Computed values

Task: estimate the r2SCAN+rVV10 result for (benzene)(1,3-cyclohexadiene)ruthenium adsorbed on Ru(0001), with a quarter layer of O in hcp hollows (2×2) (molecular adsorbate, areal density 0.99 nm⁻²).
Answer: surface distortion energy 0.04 eV, deformation energy of the adsorbate 0.39 eV, interaction energy between the deformed adsorbate and the deformed surface -1.81 eV and non-local dispersion part of the adsorption energy -0.85 eV

Q: What does r2SCAN+rVV10 give for SiMe3Cl adsorbed on amorphous SiO2 with 4.1 Si-CH3 per nm² (molecular adsorbate, areal density 0.69 nm⁻²) (remark: one small patch, and a learned potential made the glass)?
A: The surface distortion energy is 0.01 eV, the deformation energy of the adsorbate is 0.02 eV, the interaction energy between the deformed adsorbate and the deformed surface is -0.47 eV and the non-local dispersion part of the adsorption energy is -0.33 eV.